Computed values

Formula; Space group; Functional; Calculated band gap [eV]
Mg2Se4Zr; #65; HSE06; 1.53
BCu2Nb2; #8; r²SCAN; 0.00